{"compound": "gaseous SiF2(OH)2", "system": "name: difluorodihydroxysilane", "method": "ωB97M-V//ωB97X-D3(BJ)", "change in cation energy upon geometry optimization from the neutral structure [eV]": -1.05}
{"compound": "gaseous CoH2Cl", "system": "name: chlorodihydridocobalt", "method": "ωB97M-V//ωB97X-D3(BJ)", "remark": "a ground state's spin is unsure; a species has a lower, rearranged form; spin-contaminated", "ΔE for cation relaxation from the neutral equilibrium structure to a rearranged structure [eV]": -2.67}
{"compound": "gaseous Sc(NH2)2", "system": "name: diamidoscandium", "method": "ωB97M-V//ωB97X-D3(BJ)", "change in cation energy upon geometry optimization from the neutral structure [eV]": -0.14, "energy change of the anion on relaxation from the neutral geometry [eV]": -0.03}
{"compound": "gaseous H2NCH2CH2NH2", "system": "name: ethylenediamine", "method": "ωB97M-V//ωB97X-D3(BJ)", "change in cation energy upon geometry optimization from the neutral structure [eV]": -1.06}
{"compound": "gaseous Mo(NtBu)Cl2", "system": "name: (tert-butylimido)dichloromolybdenum", "method": "ωB97M-V//ωB97X-D3(BJ)", "change in cation energy upon geometry optimization from the neutral structure [eV]": -0.34}
{"compound": "gaseous SnHI2", "system": "name: hydridodiiodotin", "method": "ωB97M-V//ωB97X-D3(BJ)", "change in cation energy upon geometry optimization from the neutral structure [eV]": -0.79, "energy change of the anion on relaxation from the neutral geometry [eV]": -0.78}
{"compound": "gaseous AlI", "system": "name: aluminium monoiodide", "method": "ωB97M-V//ωB97X-D3(BJ)", "change in cation energy upon geometry optimization from the neutral structure [eV]": -0.02, "energy change of the anion on relaxation from the neutral geometry [eV]": -0.17}
{"compound": "gaseous BCl3(OMe2)", "system": "name: trichloro(dimethyl ether)boron", "method": "ωB97M-V//ωB97X-D3(BJ)", "change in cation energy upon geometry optimization from the neutral structure [eV]": -0.54}
{"compound": "gaseous RuO2I", "system": "name: iododioxoruthenium", "method": "ωB97M-V//ωB97X-D3(BJ)", "remark": "a ground state's spin is unsure", "change in cation energy upon geometry optimization from the neutral structure [eV]": -0.02}
{"compound": "gaseous BaMe2", "system": "name: dimethylbarium", "method": "ωB97M-V//ωB97X-D3(BJ)", "change in cation energy upon geometry optimization from the neutral structure [eV]": -0.72, "energy change of the anion on relaxation from the neutral geometry [eV]": -0.05}
{"compound": "gaseous SeCl(NEtMe)", "system": "name: chloro(ethylmethylamido)selenium", "method": "ωB97M-V//ωB97X-D3(BJ)", "remark": "the ion is at best metastable", "change in cation energy upon geometry optimization from the neutral structure [eV]": -0.62}
{"compound": "gaseous HfCl3(Me-amd)", "system": "name: trichloro(N,N'-dimethylacetamidinato)hafnium", "method": "ωB97M-V//ωB97X-D3(BJ)", "change in cation energy upon geometry optimization from the neutral structure [eV]": -0.36, "energy change of the anion on relaxation from the neutral geometry [eV]": -0.39}
{"compound": "gaseous ZnMe(dmp)", "system": "name: (3-dimethylaminopropyl)(methyl)zinc", "method": "ωB97M-V//ωB97X-D3(BJ)", "change in cation energy upon geometry optimization from the neutral structure [eV]": -1.00}
{"compound": "gaseous ZnH(OH)", "system": "name: hydrido(hydroxo)zinc", "method": "ωB97M-V//ωB97X-D3(BJ)", "change in cation energy upon geometry optimization from the neutral structure [eV]": -0.30}
{"compound": "gaseous Al(C5Me5)", "system": "name: (pentamethylcyclopentadienyl)aluminium", "method": "ωB97M-V//ωB97X-D3(BJ)", "change in cation energy upon geometry optimization from the neutral structure [eV]": -0.34}
{"compound": "gaseous IrI(CO)", "system": "name: carbonyliodoiridium", "method": "ωB97M-V//ωB97X-D3(BJ)", "remark": "a ground state's spin is unsure", "change in cation energy upon geometry optimization from the neutral structure [eV]": -0.48, "energy change of the anion on relaxation from the neutral geometry [eV]": -0.18}